Computed values

[DFT (PBEsol)] HfZrTi2Ge4Si4 in No. 21, under uniaxial strain of -1.5% in the [010] direction: calculated E_gap = 0.00 eV
[SevenNet-0 (machine-learned potential)] BaCa2PbO in No. 123: mean atomic volume = 27.7 Å³/atom
[MACE-MPA-0 (machine-learned potential)] In2GaPAs2 in Cm, +0.5% uniaxial strain along [001]: mean atomic volume = 26.7 Å³/atom
[DFT (PBEsol)] PdZrP2 in No. 129: average DOS within approximately ±0.2 eV of the Fermi level = 0.510 states/eV per atom
[LDA+U] MgNiO2 in No. 166: maximum local spin moment = 1.756 μ_B
[GW (G0W0 from PBE)] cubic SrTiO3 in Pm-3m: calculated Eg^dir = 3.552 eV [experimental value: smallest direct gap 3.75 eV (cubic perovskite, Γ-Γ)]
[DFT-LDA] NaCuO in No. 139, +2% (001) biaxial strain: mh* (harmonic average over directions) = 3.295 m0, energy difference ΔE with respect to the unstrained lattice = 5.232 meV atom⁻¹, average of the two in-plane principal stresses (tension taken as positive) = 2.815 GPa
[WC] Sc in Im-3m: average DOS within approximately ±0.2 eV of the Fermi level = 2.518 states/eV per atom, ⟨vF⟩ = 2.322 10⁵ m/s